## LiMg7 (P-6m2), (0001) plane strained biaxially by +1%, remaining dimensions unchanged
CHGNet 0.3.0 (machine-learned potential) results
lowest optical phonon frequency at Γ (imaginary shown as negative): 75.01 cm^-1

## Li6O2ClBr (P4/mmm), -1% biaxial strain in the (001) plane
LDA results
remark: without LO-TO splitting
maximum zone-center phonon frequency (no LO-TO splitting): 583 cm^-1